Within r2SCAN, ScAlF$_6$ [R$\bar{3}$] is found to have an energy of the next conduction band above the lowest one of 0.00 eV, an effective mass of a hole (m*$_h$) of 6.5 m_e, a m*$_{DOS}$,h of 15 m_e, an effective density of states at the valence band edge at room temperature of 1.4e+21 cm^-3 and a splitting of the top two valence bands of 0.00 eV.